- Ag2PO4 (P21/m): r²SCAN magnetic moment 0.1 μB/atom
- Ag₃MgCl₈ (C2/m): r2SCAN+rVV10 magnetic moment 0.0 μB/atom
- ZrFeRhAl (F4̄3m): r²SCAN magnetic moment 0.0 μB/atom
- Cs₃AcU₂Te₆ (C2/m): r2SCAN+rVV10 magnetic moment 0.5 μB/atom